Calculated properties

Crystal & Space group & System & Theory & Calculated smallest direct gap [eV] \\
\hline
In5P3Sb2 & C2 & (100) slab, 9.7 Å slab & HISS+SOC & 1.720 \\